{"compound": "VMnGa", "space_group": "I4mm", "system": "+1.5% uniaxial strain along [001], other dimensions held", "method": "PET-OMat-S (machine-learned potential)", "min. optical phonon freq. at Γ (imag. as negative) [cm-1]": 175.7}